DFT results

Formula; Case; Functional; Remark; Result
bilayer of MoSiGeN4 (N-Si-N-Mo-N-Ge-N from the bottom) on MoSiGeN4 (N-Ge-N-Mo-N-Si-N from the bottom) in AbBcBbA AbBcBbA stacking; sites lettered from the bottom, anions in capitals; r2SCAN+rVV10; not checked against measurements; "energy difference from the AbBcBbA BcCaCcB stacking 70.48 meV per unit cell; interlayer spacing d (between the facing atomic planes) 3.496 angstrom"
bilayer of WSiGeN4 (N-Ge-N-W-N-Si-N from the bottom) on WSiGeN4 (N-Si-N-W-N-Ge-N from the bottom) midway between AbBcBbA BcCaCcB and AbBcBbA CaAbAaC stacking; sites lettered from the bottom, anions in capitals; HSE06-D3(BJ) on r2SCAN+rVV10 geometries; "not checked against measurements; sensitive to the layer spacing, which this method didn't relax"; energy difference from the AbBcBbA BcCaCcB stacking 19.49 meV per unit cell
bilayer of MoSiGeN4 (N-Si-N-Mo-N-Ge-N from the bottom) on WSi2N4 in AbBcBbA CaAbAaC stacking; sites lettered from the bottom, anions in capitals, strained to a common lattice; r2SCAN+rVV10; not checked against measurements; "energy difference from the AbBcBbA BcCaCcB stacking 0.06 meV per unit cell; interlayer spacing d (between the facing atomic planes) 2.989 angstrom; electrostatic potential jump from the vacuum below to the vacuum above -725.4 mV; interlayer shear mode (SM) frequency for rigid layers 16.7 cm⁻¹; interlayer breathing frequency ωLB in the rigid-layer model 29.9 cm⁻¹; sheet density of electrons donated by the lower layer to the upper layer 2.99 ×10¹² cm⁻²"